initially bare TiN(100), then modified (N replaced by O: 8.4 per nm²), recoil ejection of TiO from the surface, kick along the outward normal to the group TiO as a whole with ligands that it shared with its neighbours, which has 2 Ti-N, 2 Ti-O and 4 O-Ti bonds to the surface and whose Ti lies 0.36 Å below the highest atom, 0.71 nm² cell at 0 K, one trajectory after a recoil of 10.32 eV by r2SCAN molecular dynamics -> magnetization integrated over the atomic spheres of the TiO at 110.12 fs 1.08 Bohr magnetons, magnetization integrated over the atomic spheres of the TiO at 149.42 fs 1.05 Bohr magnetons, magnetization integrated over the atomic spheres of the TiO at 197.08 fs 1.16 Bohr magnetons